Mo3W3Pt2 [C2] by r²SCAN+SOC (remark: doubtful: it includes the strain energy of another functional's geometry) -> enthalpy of mixing ΔH_mix from the P2/m end members Mo3Pt and W3Pt 3.065 meV atom⁻¹